Computed values

[MS1] BiSb₃Se₆ (space group P2₁/m): harmonic average of the effective mass of holes over crystal directions = 0.574 m0
[PBEsol] GaAl2AsSb2 (space group Cm): harmonic average of the effective mass of holes over crystal directions = 0.143 m0, arithmetic mean of the Voigt and Reuss shear moduli = 32.59 GPa, E_VRH = 82.47 GPa, Poisson's ratio (Voigt–Reuss–Hill average) = 0.265, empirical-model Hv = 4.922 GPa